MgZn5O6 [P3m1], [1-100] axis strained by +3%, remaining dimensions unchanged by rigid-ion Morse (force field) → energy relative to the unstrained cell 6.564 meV/atom, uniaxial stress, positive in tension 5.909 GPa
Ga2SeS, 2D slab, +2% uniaxial strain along the shortest lattice vector by PET-OMat-S (machine-learned potential) → energy relative to the unstrained cell 2.309 meV/atom, uniaxial stress, positive in tension 1.240 N/m